Computed values

Compound & Symmetry & Functional & Decomposition energy (negative if stable) [meV atom⁻¹] \\
\hline
PbNiPdF6 & P21 & r2SCAN+U & 65 \\